| Crystal | Space group | Method | Mean atomic volume [Å³ per atom] |
|---|---|---|---|
| Y3MgZn4 | R-3m | r2SCAN | 21.4 |
| Sr2SnO2S2 | C2/m | r2SCAN | 19.9 |
| BaNi6P2 | P4/mmm | r2SCAN | 14.8 |
| Pr4CuO7 | C2/m | r2SCAN | 14.8 |
| C8H15ClN2O | P-1 | r²SCAN+rVV10 | 8.6 |
| Ta2V4W5 | P-1 | r2SCAN | 15.3 |
| Li2Ac3Tl4 | C2/m | r2SCAN | 30.4 |
| Rb2Tl2Te2S | C2/m | r²SCAN+rVV10 | 38.2 |